Relaxed structures from a DFT study of these cases:
- dimethylbis(methylcyclopentadienyl)hafnium adsorbed on a full inhibitor layer of butanethiol (bound by BuSH → C4H9S* + ½ H2; 6.1 per nm²) on bare Cu(111)
- the reaction Hf(MeCp)2Me2 → Hf(MeCp)2Me* + Me* (Hf(MeCp)2Me2 = dimethylbis(methylcyclopentadienyl)hafnium) at a full inhibitor layer of butanethiol (bound by BuSH → C4H9S* + ½ H2; 6.1 per nm²) on bare Cu(111)
- the reaction Hf(MeCp)2Me2 → C14H19Hf* + H* (by C-H scission; Hf(MeCp)2Me2 = dimethylbis(methylcyclopentadienyl)hafnium) at a full inhibitor layer of butanethiol (bound by BuSH → C4H9S* + ½ H2; 6.1 per nm²) on bare Cu(111)
- the reaction [C4H9S]* + Hf(MeCp)2Me2 → Me* + [C4H9S]Hf(MeCp)2Me (Hf(MeCp)2Me2 = dimethylbis(methylcyclopentadienyl)hafnium) at a full inhibitor layer of butanethiol (bound by BuSH → C4H9S* + ½ H2; 6.1 per nm²) on bare Cu(111)
- dimethylbis(methylcyclopentadienyl)hafnium adsorbed on a full inhibitor layer of butanethiol (bound by BuSH → C4H9S* + ½ H2; 6.1 per nm²), less one molecule per cell, on bare Cu(111)
- the reaction Hf(MeCp)2Me2 → C14H19Hf* + H* (by C-H scission; Hf(MeCp)2Me2 = dimethylbis(methylcyclopentadienyl)hafnium) at a full inhibitor layer of butanethiol (bound by BuSH → C4H9S* + ½ H2; 6.1 per nm²), less one molecule per cell, on bare Cu(111)
- the reaction Hf(MeCp)2Me2 → Hf(MeCp)2Me* + Me* (Hf(MeCp)2Me2 = dimethylbis(methylcyclopentadienyl)hafnium) at a full inhibitor layer of butanethiol (bound by BuSH → C4H9S* + ½ H2; 6.1 per nm²), less one molecule per cell, on bare Cu(111)
- the reaction [C4H9S]* + Hf(MeCp)2Me2 → Me* + [C4H9S]Hf(MeCp)2Me (Hf(MeCp)2Me2 = dimethylbis(methylcyclopentadienyl)hafnium) at a full inhibitor layer of butanethiol (bound by BuSH → C4H9S* + ½ H2; 6.1 per nm²), less one molecule per cell, on bare Cu(111)

They can include metastable forms and reference structures, such as a clean host or a free molecule. Learned potentials proposed many of the starting structures, and made any amorphous part.

A slab (C46Cu108H92HfS8), relaxed in r2SCAN+rVV10 with the first 54 atoms held:
255
Lattice="13.0813 0 0 -6.5407 11.3288 0 0 0 32.5" pbc="T T F"
Cu 2.907 0 6
Cu 7.267 0 6
Cu 11.628 0 6
Cu 0.727 1.259 6
Cu 5.087 1.259 6
Cu 9.448 1.259 6
Cu -1.454 2.518 6
Cu 2.907 2.518 6
Cu 7.267 2.518 6
Cu 0.727 3.776 6
Cu 5.087 3.776 6
Cu 9.448 3.776 6
Cu -1.454 5.035 6
Cu 2.907 5.035 6
Cu 7.267 5.035 6
Cu -3.634 6.294 6
Cu 0.727 6.294 6
Cu 5.087 6.294 6
Cu -1.454 7.553 6
Cu 2.907 7.553 6
Cu 7.267 7.553 6
Cu -3.634 8.811 6
Cu 0.727 8.811 6
Cu 5.087 8.811 6
Cu -5.814 10.07 6
Cu -1.453 10.07 6
Cu 2.907 10.07 6
Cu 1.454 0 8.056
Cu 5.814 0 8.056
Cu 10.174 0 8.056
Cu -0.727 1.259 8.056
Cu 3.634 1.259 8.056
Cu 7.994 1.259 8.056
Cu 1.454 2.518 8.056
Cu 5.814 2.518 8.056
Cu 10.174 2.518 8.056
Cu -0.727 3.776 8.056
Cu 3.634 3.776 8.056
Cu 7.994 3.776 8.056
Cu -2.907 5.035 8.056
Cu 1.454 5.035 8.056
Cu 5.814 5.035 8.056
Cu -0.727 6.294 8.056
Cu 3.634 6.294 8.056
Cu 7.994 6.294 8.056
Cu -2.907 7.553 8.056
Cu 1.454 7.553 8.056
Cu 5.814 7.553 8.056
Cu -5.087 8.811 8.056
Cu -0.727 8.811 8.056
Cu 3.634 8.811 8.056
Cu -2.907 10.07 8.056
Cu 1.454 10.07 8.056
Cu 5.814 10.07 8.056
Cu 2.182 1.252 10.116
Cu 6.528 1.253 10.132
Cu 10.883 1.253 10.108
Cu 0.001 2.525 10.096
Cu 4.365 2.529 10.1
Cu 8.719 2.531 10.106
Cu 10.897 3.75 10.129
Cu 2.188 3.751 10.097
Cu 6.531 3.751 10.103
Cu -0.031 5.023 10.092
Cu 4.341 5.032 10.122
Cu 8.708 5.016 10.086
Cu -2.171 6.288 10.095
Cu 2.191 6.309 10.098
Cu 6.524 6.305 10.109
Cu 0.001 7.526 10.096
Cu 4.363 7.532 10.126
Cu 8.719 7.542 10.08
Cu -2.199 8.803 10.142
Cu 2.158 8.798 10.116
Cu 6.543 8.809 10.13
Cu -4.353 10.075 10.112
Cu 0 10.066 10.104
Cu 4.353 10.051 10.089
Cu -2.172 11.309 10.098
Cu 2.17 11.323 10.078
Cu 6.543 11.317 10.105
Cu 0.79 1.298 12.117
Cu 5.075 1.268 12.138
Cu 9.43 1.272 12.122
Cu 0.743 3.796 12.133
Cu 7.273 5.029 12.092
Cu 0.739 6.269 12.14
Cu 9.452 6.274 12.074
Cu -1.455 7.478 12.15
Cu 0.7 8.769 12.148
Cu 5.157 8.79 12.145
Cu 2.837 10.111 12.089
Cu 5.032 11.275 12.097
Cu -1.444 2.512 12.162
Cu 2.94 2.579 12.168
Cu 7.262 2.572 12.177
Cu 5.117 3.765 12.17
Cu 9.418 3.794 12.204
Cu -1.434 5.033 12.176
Cu 2.871 5.055 12.157
Cu 5.1 6.29 12.208
Cu 2.89 7.544 12.192
Cu 7.302 7.461 12.164
Cu -3.656 8.775 12.181
Cu -1.451 10.099 12.165
Cu -5.795 10.151 12.157
Cu -3.588 11.279 12.154
Cu 0.705 11.287 12.153
H 1.434 5.035 13.124
S 7.941 1.242 13.925
S -0.589 1.274 13.865
S -0.833 8.81 13.936
S 3.714 8.874 13.859
S 7.711 8.854 13.944
S 3.262 1.248 13.979
S 4.817 4.97 14.035
S -2.502 4.422 14.054
H 8.972 6.168 14.552
H 5.24 0.351 15.043
H 9.955 2.019 14.999
H 5.274 2.123 14.996
C -3.184 5.831 15.029
H -2.448 6.638 14.965
H 0.894 2.719 15.097
H 6.825 4.172 15.141
H 0.938 9.922 15.13
H 9.762 0.258 15.16
C 9.25 1.221 15.237
C 4.646 1.254 15.207
H 6.69 5.94 15.226
H 1.103 8.156 15.23
H -3.343 8.526 15.231
C 6.138 5.002 15.336
H 5.144 7.627 15.307
C 0.399 8.987 15.312
H -3.916 10.196 15.287
C -0.017 2.182 15.371
C -4.226 9.15 15.367
C 4.148 8.048 15.454
H -0.804 2.902 15.602
H 3.436 7.23 15.585
H 1.02 0.509 16.2
H 4.869 9.806 16.444
C 0.22 1.197 16.495
H 9.039 4.513 16.491
C 9.651 5.421 16.468
H 12.401 0.589 16.643
C 4.069 1.308 16.611
C 8.607 1.429 16.591
H 8.073 2.387 16.597
H 7.682 7.856 16.615
C -0.332 8.991 16.64
C 4.116 9.026 16.61
H 3.144 9.53 16.639
H -1.118 9.754 16.621
H 3.466 2.217 16.717
C 5.469 4.895 16.699
C -4.929 8.845 16.679
H 3.381 0.467 16.756
H 7.845 0.661 16.755
H 4.925 3.947 16.76
H 4.708 5.677 16.788
H -0.847 8.032 16.771
H 7.335 9.558 16.84
H -1.604 4.366 16.907
H 9.049 6.205 16.941
H -1.515 6.089 17.168
C -2.17 5.219 17.295
H 5.765 0.382 17.558
H 5.817 2.127 17.572
H 10.344 2.212 17.59
H 10.194 0.468 17.68
C 5.144 1.272 17.694
C 9.621 1.4 17.73
H 1.479 2.501 17.655
H -3.145 8.172 17.679
H 1.111 10.192 17.691
C 0.588 1.883 17.806
H 7.199 4.225 17.801
H 6.989 5.959 17.776
H 1.378 8.472 17.844
C 0.593 9.237 17.827
C 6.442 5.015 17.866
H 5.358 7.85 17.917
C 4.368 8.322 17.942
C -3.968 8.871 17.865
H -3.5 9.861 17.936
H -0.218 2.57 18.093
H 3.644 7.507 18.064
H 0.75 4.751 18.161
H 0.6 6.571 18.468
H 1.576 0.133 18.599
C -2.476 5.023 18.771
C 1.002 5.614 18.762
C 0.833 0.868 18.913
H 9.977 4.143 18.934
H 4.997 10.084 19.036
C 4.553 1.276 19.097
C 8.952 1.515 19.095
H 8.009 7.514 19.145
C -0.163 9.243 19.147
C 4.28 9.265 19.132
H -0.945 10.005 19.146
H -0.086 0.33 19.157
H 3.923 2.155 19.249
H 8.352 2.427 19.165
C 5.745 4.951 19.216
H -3.011 5.888 19.176
C -4.652 8.522 19.181
H 3.284 9.709 19.209
H 3.93 0.393 19.267
H 8.279 0.671 19.271
H -1.558 4.903 19.349
H 4.988 5.734 19.312
H -0.645 8.281 19.334
H 5.235 3.996 19.351
H 7.608 9.211 19.394
H 1.194 1.329 19.833
H 5.333 1.287 19.861
H 9.685 1.534 19.905
C 1.827 5.494 19.873
H 2.179 3.293 20.013
H 6.454 5.069 20.039
H -3.952 8.561 20.018
H 0.497 9.447 19.993
H 4.49 8.744 20.069
H -0.493 2.938 20.358
C 2.35 4.273 20.429
H 2.042 7.594 20.636
C 2.275 6.547 20.759
H -1.208 6.761 20.924
C -0.498 3.126 21.421
C 3.138 4.581 21.556
H -2.26 4.46 21.684
C 3.102 5.987 21.746
C -0.641 6.807 21.858
H -0.127 7.772 21.883
C -1.437 3.917 22.121
H 1.274 1.978 22.158
H 3.675 3.874 22.172
Hf 0.776 5.094 22.19
C 0.435 2.625 22.369
H 3.599 6.523 22.539
H -1.374 6.806 22.673
C -1.072 3.915 23.484
C 0.076 3.102 23.651
H 1.73 6.885 24.1
C 1.402 5.845 24.207
H -1.566 4.463 24.273
H 2.237 5.296 24.658
H 1.793 2.522 24.801
C 0.735 2.747 24.941
H 0.582 5.837 24.932
H 0.264 1.861 25.375
H 0.654 3.556 25.667

A slab (C32Cu108H72S8), relaxed in r2SCAN+rVV10 with the first 54 atoms held:
220
Lattice="13.0813 0 0 -6.5407 11.3288 0 0 0 27.5" pbc="T T F"
Cu 2.907 0 6
Cu 7.267 0 6
Cu 11.628 0 6
Cu 0.727 1.259 6
Cu 5.087 1.259 6
Cu 9.448 1.259 6
Cu -1.454 2.518 6
Cu 2.907 2.518 6
Cu 7.267 2.518 6
Cu 0.727 3.776 6
Cu 5.087 3.776 6
Cu 9.448 3.776 6
Cu -1.454 5.035 6
Cu 2.907 5.035 6
Cu 7.267 5.035 6
Cu -3.634 6.294 6
Cu 0.727 6.294 6
Cu 5.087 6.294 6
Cu -1.454 7.553 6
Cu 2.907 7.553 6
Cu 7.267 7.553 6
Cu -3.634 8.811 6
Cu 0.727 8.811 6
Cu 5.087 8.811 6
Cu -5.814 10.07 6
Cu -1.453 10.07 6
Cu 2.907 10.07 6
Cu 1.454 0 8.055
Cu 5.814 0 8.055
Cu 10.174 0 8.055
Cu -0.727 1.259 8.055
Cu 3.634 1.259 8.055
Cu 7.994 1.259 8.055
Cu 1.454 2.518 8.055
Cu 5.814 2.518 8.055
Cu 10.174 2.518 8.055
Cu -0.727 3.776 8.055
Cu 3.634 3.776 8.055
Cu 7.994 3.776 8.055
Cu -2.907 5.035 8.055
Cu 1.454 5.035 8.055
Cu 5.814 5.035 8.055
Cu -0.727 6.294 8.055
Cu 3.634 6.294 8.055
Cu 7.994 6.294 8.055
Cu -2.907 7.553 8.055
Cu 1.454 7.553 8.055
Cu 5.814 7.553 8.055
Cu -5.087 8.811 8.055
Cu -0.727 8.811 8.055
Cu 3.634 8.811 8.055
Cu -2.907 10.07 8.055
Cu 1.454 10.07 8.055
Cu 5.814 10.07 8.055
Cu 2.182 1.248 10.127
Cu 6.526 1.248 10.137
Cu 10.882 1.253 10.112
Cu -0.01 2.503 10.082
Cu 4.363 2.524 10.104
Cu 8.718 2.529 10.107
Cu 6.528 3.745 10.106
Cu 10.897 3.745 10.144
Cu 2.186 3.75 10.099
Cu -0.036 5.019 10.1
Cu 4.357 5.028 10.102
Cu 8.709 5.011 10.085
Cu -2.172 6.282 10.102
Cu 2.187 6.306 10.101
Cu 6.522 6.301 10.107
Cu -0.008 7.54 10.077
Cu 4.36 7.53 10.128
Cu 8.718 7.536 10.08
Cu -2.198 8.796 10.143
Cu 2.162 8.8 10.121
Cu 6.54 8.804 10.131
Cu -4.353 10.066 10.107
Cu 0.001 10.063 10.102
Cu 4.355 10.052 10.087
Cu -2.173 11.307 10.094
Cu 2.172 11.323 10.078
Cu 6.547 11.312 10.104
Cu 0.783 1.284 12.132
Cu 5.066 1.269 12.149
Cu 9.437 1.27 12.124
Cu 0.74 3.788 12.09
Cu 2.868 5.048 12.108
Cu 7.274 5.026 12.087
Cu 0.735 6.257 12.093
Cu 9.457 6.264 12.076
Cu 0.704 8.765 12.149
Cu 5.14 8.792 12.148
Cu 2.859 10.113 12.093
Cu -3.599 11.262 12.146
Cu 0.71 11.276 12.146
Cu 5.047 11.282 12.092
Cu -1.437 2.497 12.186
Cu 2.914 2.603 12.174
Cu 7.262 2.572 12.175
Cu 5.112 3.769 12.177
Cu 9.423 3.796 12.212
Cu -1.407 5.02 12.209
Cu 5.099 6.286 12.21
Cu -1.449 7.469 12.157
Cu 2.867 7.505 12.201
Cu 7.294 7.455 12.156
Cu -3.65 8.765 12.18
Cu -5.806 10.139 12.152
Cu -1.449 10.099 12.151
S 3.407 1.245 13.939
S 7.942 1.226 13.908
S -0.549 1.304 13.926
S -0.841 8.813 13.928
S 3.677 8.825 13.858
S 7.786 8.853 13.925
S -2.517 4.428 14.079
S 4.81 4.98 14.05
H 9.028 6.236 14.586
H 1.132 2.639 15.029
C -3.129 5.874 15.047
H -2.371 6.656 14.953
H 5.292 0.336 15.137
H 9.884 2.041 15.075
H 5.35 2.106 15.081
H 6.842 4.174 15.113
H 9.762 0.27 15.166
H 6.717 5.943 15.2
H 1.035 8.044 15.24
H 0.951 9.817 15.189
C 4.701 1.247 15.264
C 9.205 1.205 15.262
C 0.137 2.301 15.327
C 6.162 5.007 15.32
H 5.225 7.713 15.303
H -3.325 8.589 15.301
C 0.366 8.904 15.331
H -3.921 10.253 15.289
H -0.521 3.166 15.432
C -4.221 9.206 15.386
C 4.209 8.082 15.462
H 3.549 7.229 15.632
H 0.889 0.63 16.436
H 4.845 9.909 16.387
H 9.014 4.663 16.549
C 9.719 5.5 16.498
C 4.042 1.318 16.629
C 8.509 1.336 16.6
C 0.179 1.453 16.583
H 7.895 2.245 16.599
H 7.681 7.918 16.632
C -0.398 8.898 16.642
C 4.148 9.088 16.592
H 3.146 9.532 16.638
H 3.33 0.492 16.736
H 7.813 0.501 16.737
H 12.279 0.991 16.744
H 3.45 2.238 16.693
C 5.519 4.903 16.696
H -1.024 8 16.687
C -4.974 8.928 16.674
H -1.091 9.748 16.663
H 4.947 3.971 16.752
H 4.787 5.709 16.807
H 7.256 9.614 16.763
H -1.683 4.224 16.886
H 9.222 6.349 16.985
H -1.344 5.922 17.12
C -2.107 5.151 17.283
H 10.159 2.244 17.64
H 5.667 0.373 17.681
H 10.131 0.495 17.734
H 5.74 2.117 17.689
H 1.545 2.72 17.666
C 5.049 1.272 17.776
C 9.491 1.384 17.765
C 0.567 2.254 17.822
H 7.226 4.145 17.774
H 7.102 5.889 17.766
H 1.218 8.105 17.821
H -3.21 8.385 17.78
H 1.115 9.854 17.839
C 6.51 4.971 17.851
H 5.476 7.985 17.878
C 4.478 8.435 17.932
C 0.51 8.941 17.866
C -4.075 9.047 17.902
H -0.143 3.077 17.958
H -3.666 10.062 17.955
H 3.78 7.609 18.108
C -2.39 5.007 18.773
H 5.104 10.247 18.939
H 1.276 0.544 18.951
H 9.929 4.245 18.955
C 4.378 1.29 19.143
C 0.594 1.39 19.075
C 8.784 1.46 19.112
C 4.415 9.413 19.096
H 3.724 2.159 19.249
H 8.151 2.35 19.175
C 5.824 4.93 19.21
H -2.763 5.947 19.191
H 7.9 7.689 19.181
H -0.861 7.959 19.229
C -4.801 8.714 19.198
C -0.281 8.883 19.167
H -0.984 9.718 19.233
H 3.411 9.831 19.205
H 3.761 0.401 19.291
H 8.136 0.591 19.262
H -0.399 0.986 19.288
H 5.25 4.009 19.331
H -1.496 4.724 19.333
H 5.133 5.768 19.323
H 7.426 9.378 19.352
H 5.115 1.323 19.949
H 9.494 1.495 19.941
H 0.92 1.952 19.953
H 6.548 4.981 20.026
H 0.374 8.926 20.04
H 4.683 8.933 20.039
H -4.141 8.81 20.063

A slab (C46Cu108H92HfS8, net moment 1 μB), relaxed in r2SCAN+rVV10 with the first 54 atoms held:
255
Lattice="13.0813 0 0 -6.5407 11.3288 0 0 0 32.5" pbc="T T F"
Cu 2.907 0 6
Cu 7.267 0 6
Cu 11.628 0 6
Cu 0.727 1.259 6
Cu 5.087 1.259 6
Cu 9.448 1.259 6
Cu -1.454 2.518 6
Cu 2.907 2.518 6
Cu 7.267 2.518 6
Cu 0.727 3.776 6
Cu 5.087 3.776 6
Cu 9.448 3.776 6
Cu -1.454 5.035 6
Cu 2.907 5.035 6
Cu 7.267 5.035 6
Cu -3.634 6.294 6
Cu 0.727 6.294 6
Cu 5.087 6.294 6
Cu -1.454 7.553 6
Cu 2.907 7.553 6
Cu 7.267 7.553 6
Cu -3.634 8.811 6
Cu 0.727 8.811 6
Cu 5.087 8.811 6
Cu -5.814 10.07 6
Cu -1.453 10.07 6
Cu 2.907 10.07 6
Cu 1.454 0 8.056
Cu 5.814 0 8.056
Cu 10.174 0 8.056
Cu -0.727 1.259 8.056
Cu 3.634 1.259 8.056
Cu 7.994 1.259 8.056
Cu 1.454 2.518 8.056
Cu 5.814 2.518 8.056
Cu 10.174 2.518 8.056
Cu -0.727 3.776 8.056
Cu 3.634 3.776 8.056
Cu 7.994 3.776 8.056
Cu -2.907 5.035 8.056
Cu 1.454 5.035 8.056
Cu 5.814 5.035 8.056
Cu -0.727 6.294 8.056
Cu 3.634 6.294 8.056
Cu 7.994 6.294 8.056
Cu -2.907 7.553 8.056
Cu 1.454 7.553 8.056
Cu 5.814 7.553 8.056
Cu -5.087 8.811 8.056
Cu -0.727 8.811 8.056
Cu 3.634 8.811 8.056
Cu -2.907 10.07 8.056
Cu 1.454 10.07 8.056
Cu 5.814 10.07 8.056
Cu 2.182 1.251 10.116
Cu 6.528 1.252 10.132
Cu 10.883 1.252 10.108
Cu 0 2.524 10.095
Cu 4.364 2.528 10.1
Cu 8.719 2.53 10.106
Cu 10.896 3.749 10.129
Cu 2.188 3.75 10.097
Cu 6.53 3.751 10.103
Cu -0.032 5.022 10.092
Cu 4.34 5.031 10.123
Cu 8.708 5.015 10.086
Cu -2.172 6.287 10.096
Cu 2.19 6.308 10.097
Cu 6.523 6.304 10.109
Cu 0 7.525 10.097
Cu 4.363 7.531 10.126
Cu 8.719 7.541 10.08
Cu -2.199 8.802 10.142
Cu 2.157 8.798 10.116
Cu 6.542 8.808 10.13
Cu -4.353 10.074 10.112
Cu -0.001 10.065 10.104
Cu 4.352 10.051 10.09
Cu -2.172 11.308 10.098
Cu 2.17 11.322 10.079
Cu 6.542 11.316 10.106
Cu 0.791 1.298 12.116
Cu 5.075 1.267 12.137
Cu 9.429 1.27 12.123
Cu 0.742 3.796 12.134
Cu 7.273 5.029 12.091
Cu 0.738 6.267 12.141
Cu 9.452 6.274 12.074
Cu 0.699 8.768 12.148
Cu 5.156 8.789 12.146
Cu 2.838 10.109 12.091
Cu 5.032 11.274 12.099
Cu -1.445 2.512 12.162
Cu 2.94 2.578 12.168
Cu 7.261 2.572 12.176
Cu 5.117 3.764 12.171
Cu 9.418 3.794 12.205
Cu -1.435 5.033 12.177
Cu 2.87 5.053 12.156
Cu 5.099 6.288 12.209
Cu -1.456 7.478 12.15
Cu 2.889 7.542 12.191
Cu 7.301 7.461 12.165
Cu -3.657 8.775 12.181
Cu -1.451 10.098 12.164
Cu -5.796 10.15 12.157
Cu -3.589 11.278 12.155
Cu 0.705 11.287 12.154
H 1.433 5.034 13.126
S 7.939 1.244 13.928
S -0.585 1.282 13.868
S -0.836 8.811 13.939
S 3.714 8.866 13.861
S 7.705 8.854 13.947
S 3.259 1.248 13.982
S 4.817 4.968 14.039
S -2.502 4.42 14.057
H 8.972 6.167 14.553
H 5.24 0.351 15.041
H 9.958 2.017 14.997
H 5.275 2.123 14.994
C -3.183 5.83 15.03
H -2.449 6.638 14.966
H 0.898 2.726 15.101
H 6.83 4.17 15.138
H 0.94 9.923 15.128
H 9.764 0.255 15.155
C 9.252 1.218 15.235
C 4.647 1.254 15.206
H 6.695 5.939 15.224
H 1.106 8.158 15.225
H -3.344 8.527 15.228
C 6.143 5 15.334
H 5.147 7.621 15.308
C 0.401 8.989 15.309
H -3.916 10.197 15.285
C -0.014 2.188 15.374
C -4.227 9.151 15.366
C 4.152 8.043 15.455
H -0.801 2.908 15.607
H 3.44 7.224 15.589
H 1.023 0.515 16.202
H 4.875 9.801 16.442
C 0.222 1.202 16.497
H 9.04 4.513 16.491
C 9.651 5.422 16.469
H 12.404 0.593 16.643
C 4.073 1.307 16.611
C 8.612 1.425 16.59
H 8.077 2.383 16.596
H 7.683 7.859 16.616
C -0.328 8.991 16.638
C 4.121 9.022 16.61
H 3.15 9.527 16.639
H -1.114 9.755 16.62
H 3.47 2.217 16.716
C 5.477 4.893 16.699
C -4.927 8.847 16.679
H 3.384 0.467 16.756
H 7.849 0.658 16.753
H 4.934 3.944 16.759
H 4.717 5.674 16.788
H -0.845 8.034 16.768
H 7.337 9.56 16.842
H -1.604 4.367 16.904
H 9.049 6.205 16.942
H -1.517 6.091 17.168
C -2.169 5.219 17.295
H 5.768 0.381 17.557
H 5.821 2.125 17.573
H 10.348 2.209 17.589
H 10.199 0.464 17.679
C 5.147 1.271 17.694
C 9.625 1.396 17.729
H 1.481 2.502 17.66
H -3.143 8.173 17.677
H 1.116 10.19 17.692
C 0.589 1.885 17.81
H 7.207 4.222 17.801
H 6.996 5.957 17.778
H 1.382 8.471 17.843
C 0.596 9.236 17.826
C 6.45 5.012 17.866
H 5.364 7.848 17.918
C 4.374 8.32 17.942
C -3.965 8.873 17.865
H -3.497 9.862 17.935
H -0.219 2.571 18.098
H 3.651 7.504 18.066
H 0.736 4.749 18.161
H 0.583 6.57 18.475
H 1.578 0.134 18.601
C -2.477 5.02 18.771
C 0.983 5.61 18.765
C 0.834 0.869 18.916
H 9.976 4.14 18.931
H 5.002 10.082 19.036
C 4.556 1.274 19.096
C 8.956 1.511 19.094
H 8.012 7.515 19.146
C -0.161 9.244 19.146
C 4.285 9.263 19.133
H -0.941 10.008 19.145
H -0.085 0.33 19.159
H 3.926 2.153 19.248
H 8.356 2.423 19.163
C 5.752 4.947 19.217
H -3.011 5.884 19.177
C -4.648 8.524 19.181
H 3.288 9.708 19.21
H 3.933 0.392 19.266
H 8.283 0.667 19.269
H 4.996 5.73 19.312
H -0.647 8.284 19.333
H 5.243 3.991 19.35
H -1.563 4.894 19.354
H 7.612 9.212 19.395
H 1.195 1.328 19.838
H 5.336 1.286 19.861
H 9.688 1.53 19.905
C 1.821 5.487 19.89
H 2.177 3.292 20.007
H 6.461 5.064 20.04
H -3.948 8.562 20.018
H 0.499 9.447 19.993
H 4.496 8.743 20.07
H -0.498 2.933 20.368
C 2.355 4.272 20.422
H 2.038 7.587 20.63
C 2.277 6.542 20.754
H -1.2 6.748 20.918
C -0.499 3.126 21.43
C 3.134 4.576 21.555
H -2.261 4.458 21.694
C 3.098 5.983 21.747
C -0.634 6.795 21.853
H -0.122 7.762 21.874
C -1.437 3.916 22.131
H 1.272 1.975 22.167
H 3.673 3.868 22.168
Hf 0.778 5.089 22.206
C 0.434 2.625 22.378
H 3.597 6.52 22.537
H -1.37 6.796 22.666
C -1.074 3.912 23.495
C 0.073 3.098 23.661
H 1.744 6.873 24.116
C 1.418 5.832 24.219
H -1.572 4.456 24.284
H 2.254 5.283 24.666
H 1.788 2.513 24.812
H 0.597 5.819 24.944
C 0.73 2.739 24.951
H 0.258 1.852 25.382
H 0.649 3.545 25.68
